Simulation summary

Compound & Symmetry & System & Theory & Remark & Result \\
\hline
dimerized (100) surface of Si$_{0.5}$Ge$_{0.5}$ with (2×1) periodicity and one hydrogen atom adsorbed on each dimer atom & - & F atom (in F4S, which has no bond to the surface; bonded to S; F-S 1.56 Å; one of 2 alike) of reacted SF6 (split into F4S (with no bond to the surface) and 2 × F (on Si)), coverage 0.82 per nm² & r2SCAN on r2SCAN+rVV10 geometries & one random arrangement of the alloy; other products may be lower & Bader charge of F (ground state) -0.66 e \\
a-InGaZnO$_4$ at a low density of 5.53 g/cm³ & - & O atom (neighbours Ga at 1.84 Å (which has 4 O), Ga at 1.88 Å (4 O), Zn at 1.99 Å (4 O); 2.56 Å from the defect) at an O vacancy holding one H (charge +1; as H on metal; the missing O was bonded to 1 In, 1 Ga and 1 Zn; nearest metals Zn at 1.9 Å, In at 2.1 Å, Ga at 2.7 Å, Zn at 3.4 Å and Zn at 3.4 Å) & r2SCAN ΔSCF & not checked against measurements; a learned potential made the glass; includes a lasting rearrangement of the glass; without the cell's charged background, about 0.2 eV higher per unit of positive charge & core-level O 1s binding-energy shift (relative to its element's mean in the defect-free film) 1.11 eV \\
the reaction Ru(EtCp)(dmpd)* → Ru(EtCp)* + dmpd* on Ru(0001) & - & dmpd: 2,4-dimethylpentadienyl & rev-vdW-DF2 & this method missed its lab check; an adsorbed state has a lower form, perhaps behind a barrier; only an estimate, as no saddle converged & activation barrier from the adsorbed reactant 0.77 eV \\
otherwise clean Si(001)-2×1 & - & reaction AsH2* → AsH* + H* (decomposition of an adsorbed fragment; the group's H moves to a surface Si atom that is bonded to its site, and its As atom bonds to a surface Si atom that is bonded to its site) at neighbouring atoms of two dimers in one row (Si-AsH2 and Si-H), 2.36 nm² cell & transition-state theory on RPBE//r2SCAN+rVV10 & r2SCAN+rVV10 missed its lab check on barriers; a state with two lone dangling bonds may have a lower, spin-polarized form; the reference surface isn't in its lowest form & log10 of the rate constant of crossing the barrier in s⁻¹ (400 °C) 10.0; log10 of the rate constant of crossing the barrier in s⁻¹ (600 °C) 10.5; log10 of the rate constant of crossing the barrier in s⁻¹ (800 °C) 10.9; log10 of the rate constant of crossing the barrier in s⁻¹ (1000 °C) 11.1 \\
Al3Sc & Pm-3m & Ru on Al's site at the superlattice intrinsic stacking fault on (111), with a shift of 1/3[-1-12] & PBEsol on r2SCAN geometries & not checked against measurements; the reference site may not be converged & segregation energy (on the site nearest the fault plane, negative if bound) -0.305 eV \\
sapphire (Al$_2$O$_3$) & - & Mo incorporated on the Al sublattice, charge +3, no free-carrier scattering, 1e20 defects/cm³, averaged over directions & r2SCAN + T-matrix and Boltzmann transport & this method missed its lab check on dopants that give free carriers; the defect's scattering is probably a little low; may not be converged in the phonon mesh & lattice thermal conductivity at 200 K 41.1 W/(m K); lattice thermal conductivity at 400 K 20.0 W/(m K); lattice thermal conductivity at 600 K 14.0 W/(m K) \\
substitutional N on the O site in amorphous In-Ga-O (In:Ga = 2:1) & - & Fermi level at the conduction band minimum, against ½N2 and ½O2 & HSE06 & a learned potential made the glass; not checked against measurements, and a related check on crystals missed; a single hole may be bound too weakly & standard deviation over sites of the formation energy (charge 0) 0.16 eV \\
one Au atom on free-standing monolayer 1H-NbS2 with two S vacancies, one in each face and as close as they can be & - & - & rev-vdW-DF2 & not checked against measurements; leaving the opening costs more & barrier to pass through the sheet from where it lands 1.36 eV \\
the gas-phase dissociation Zr(MeCp)Me⁻ → ZrMe + MeCp⁻ & - & - & ωB97M-V//ωB97X-D3(BJ) & not checked against measurements; a ground state's spin is unsure & dissociation energy at 0 K 3.17 eV \\
wurtzite GaN alloyed with Zn and Hf at 16.7% and 16.7% of the cation sites, respectively & - & (0001) film at -2% biaxial strain, one quasi-random Ga32Zn8Hf8N48 cell & r²SCAN & not checked against measurements & electromechanical coupling kt² 2.1 % \\
lone fluorine adatom on monolayer MoS$_2$ & - & - & transition-state theory on rev-vdW-DF2 & the same calculation in r2SCAN+rVV10 missed its lab check on barriers; the prefactor is assumed, and may be tenfold off & rate per path of hopping in the easiest direction (25 °C) 54000 s⁻¹; rate per path of hopping in the easiest direction (100 °C) 2.8e+06 s⁻¹; rate per path of hopping in the easiest direction (250 °C) 2.8e+08 s⁻¹; rate per path of hopping in the easiest direction (400 °C) 3.8e+09 s⁻¹ \\
Al at an Ta site in a-Ru$_{37}$Ta$_{37}$N$_{26}$ & - & mean over sites & PBEsol on r2SCAN geometries & not checked against measurements; a learned potential made the glass; only 2 sites gave a value; sites were chosen for an easy hop of the host's atom & binding energy to a neighbouring Ta vacancy (positive if they attract) 0.22 eV; barrier to hop into a neighbouring Ta vacancy 0.62 eV; activation energy of the vacancy hop relative to Ta's own (barrier difference less binding) -1.16 eV \\
tetragonal WSi$_2$ & I4/mmm & (111) top surface, current in that plane and perpendicular to [1-10], single crystal with fully diffuse surfaces & r2SCAN + a Boltzmann size-effect model & not checked against measurements; its bulk resistivity comes from a calculation that missed its lab check & square-wire resistivity at 295 K (5 nm wide) 76.3 μΩ cm; square-wire resistivity at 295 K (10 nm wide) 42.2 μΩ cm; square-wire resistivity at 295 K (20 nm wide) 25.1 μΩ cm \\
bare TiN(100) surface & - & reaction C4H9S* + H2 → BuSH + H* at a full inhibitor layer of butanethiol (bound by BuSH → C4H9S* + ½ H2; 5.6 per nm²), 1.78 nm² cell, gas at 10 Pa & transition-state theory on rev-vdW-DF2//r2SCAN+rVV10 & r2SCAN+rVV10 missed its lab check on layers' densities and losses; a higher saddle may lie on the way; an unconfirmed saddle; the loss may only thin the layer; with estimated vibrations & log10 of the net rate per site in s⁻¹, ignoring competing reactions (150 °C) -6.7; log10 of the net rate per site in s⁻¹, ignoring competing reactions (250 °C) -3.9; log10 of the net rate per site in s⁻¹, ignoring competing reactions (350 °C) -2.4; log10 of the net rate per site in s⁻¹, ignoring competing reactions (450 °C) -1.5 \\
Ti adsorbed on free-standing monolayer 1T-HfS$_2$ & - & - & rev-vdW-DF2 & not checked against measurements & formation energy when neutral (from hcp Ti) 0.60 eV \\
reaction Ir(cyclo[CCH2CH2CHCHCH2CH2CH])* → Ir* + cyclo[CCH2CH2CHCHCH2CH2CH]* on Ir(111) precovered with 3.9 O per nm² & - & 1.03 nm² cell & harmonic transition-state theory on optB88-vdW//rev-vdW-DF2 & the same calculation in rev-vdW-DF2 missed its lab check on clean surfaces' barriers; the saddle has no imaginary mode on a rigid slab; the layer rearranges into a higher form than its reference, and a lower one may exist; the barrier may be too low, as DFT didn't follow the whole path; DFT didn't follow the whole path & log10 of the forward rate constant in s⁻¹ (200 °C) -6.9; log10 of the forward rate constant in s⁻¹ (300 °C) -3.4; log10 of the forward rate constant in s⁻¹ (400 °C) -0.9; log10 of the backward rate constant in s⁻¹ (300 °C, per site at unit coverages) 2.5 \\
gaseous TaFCl2⁻ & - & doublet, anion of: dichlorofluorotantalum & r2SCAN-D4//ωB97X-D3(BJ) & - & electronic energy of the quartet relative to the doublet 0.10 eV \\
Ti(OiPr)4 adsorbed on fluorinated monoclinic HfO2(-111), with 18.3 F per nm² & - & coverage 0.57 per nm², intact & r2SCAN+rVV10 & the surface is metastable, as it has a lower form; a bond of the surface opens & deformation energy of the surface 1.95 eV; deformation energy of the adsorbate 0.84 eV; interaction energy of the deformed adsorbate and surface -5.48 eV; nonlocal dispersion term of the adsorption energy -1.22 eV \\
polar orthorhombic (Pca21) HfO2 with Ca on 3.12% of the cation sites and compensating vacancies on 1.56% of the O sites & - & clamped to the polar phase's (001) plane at +1% biaxial strain, in its own lowest orientation, one quasi-random Hf31CaO63 cell & LDA & not checked against measurements & shortest edge of the pseudocubic cell 4.955 Å; middle edge of the pseudocubic cell 5.030 Å; longest edge of the pseudocubic cell 5.237 Å \\
Rh & Fm-3m & Ti diffusion via vacancies, on Rh's site, paired with a vacancy of Rh & RPBE on r2SCAN geometries & not checked against measurements & migration barrier (in all three dimensions) 1.69 eV; top of the highest hop in which the guest moves (above the lowest guest-vacancy pair) 1.00 eV; solute-vacancy binding energy (positive if they attract) -0.01 eV \\
Si(110), with one H on each top Si atom versus amorphous SiO2 with 4.1 OH per nm² & - & initial uptake of (tert-butyl)phosphine with no inhibitor, precursor at 10 Pa & transition-state theory on HSE06-D3(BJ)//r2SCAN+rVV10 (no better than guessing on published processes) & r2SCAN+rVV10 missed its lab check on sticking probabilities; first steps on ideal surfaces, not a film's selectivity; one patch of a glass that a learned potential made; the limits are for a further step that takes 1 s or no time; the slab has a lower form; this approach missed its lab check on selectivity; uptake on SiO2 may be too low & lower limit of log10 of the uptake rate on H-terminated Si(110) over that on SiO2 (400 °C) 2.6; lower limit of log10 of the uptake rate on H-terminated Si(110) over that on SiO2 (500 °C) 2.5; lower limit of log10 of the uptake rate on H-terminated Si(110) over that on SiO2 (600 °C) 2.4; upper limit of log10 of the uptake rate on H-terminated Si(110) over that on SiO2 (400 °C) 7.5; upper limit of log10 of the uptake rate on H-terminated Si(110) over that on SiO2 (500 °C) 6.7; upper limit of log10 of the uptake rate on H-terminated Si(110) over that on SiO2 (600 °C) 6.1 \\
the aqueous cleavage of the Si-O bond of Si(OH)3-OAs(OH)2 (a cluster model of arsenic-doped oxide) by water (helped by H3PO4) & - & 3 further explicit waters, etchant at 1 mol/L, associative path & PBE0-D3(BJ)/SMD//B3LYP-D4 & this method missed its lab check; the change with temperature is unreliable & log10 of the Eyring rate per bond in s⁻¹ (80 °C, 1 mol/L of etchant) 0.9; log10 of the Eyring rate per bond in s⁻¹ (160 °C, 1 mol/L of etchant) 0.9 \\
Ca-doped wurtzite GaN with 6.25% cation substitution and compensating N vacancies on 2.08% of N sites & - & stress-free, one quasi-random Ga45Ca3N47 cell, single domain & LDA & the same calculation in r2SCAN+rVV10 missed its lab check & piezoelectric constant d33 4.5 pm/V; piezoelectric constant d31 -2.0 pm/V; piezoelectric constant d15 -4.0 pm/V; piezoelectric constant d33,f of a clamped film (along c) 3.31 pm/V \\
the gas-phase dissociation PdO2⁺ → PdO + O⁺ & - & - & ωB97M-V//ωB97X-D3(BJ) & not checked against measurements; spin-contaminated & dissociation energy at 0 K 6.04 eV \\